Calculated properties

DFT-PBEsol run on BiSbTe3, sheet, +1% biaxial strain in its plane (remark: without LO-TO splitting) finished: top optical phonon = 166 cm⁻¹